First-principles data

## Cu2O(100) with a bridging OH density of 5.6 nm⁻², as a model of the native oxide on Cu, reaction O-[C6H11]* + HfCl4 → O-HfCl3* + [C6H11]Cl at a full inhibitor layer of 3-hexyne (bound by hexyne + H* → C6H11*; 2.8 per nm²), 1.43 nm² cell
r2SCAN+rVV10 results
remark: an unconfirmed saddle
reacting C···Cl separation at the transition state: 1.72 angstrom

## a-HfO2 slab with 6.7 surface OH per nm², reaction O-[C6H11]* + MoCl5 → O-MoCl4* + [C6H11]Cl at a full inhibitor layer of 3-hexyne (bound by hexyne + H* → C6H11*; 2.5 per nm²), 1.19 nm² cell
r2SCAN+rVV10 results
remark: an unconfirmed saddle; one patch of a glass that a learned potential made
reacting C···Cl separation at the transition state: 3.20 angstrom
reacting Mo···O separation at the transition state: 1.84 angstrom
reacting C···O separation at the transition state: 2.34 angstrom
reacting Mo···Cl separation at the transition state: 2.34 angstrom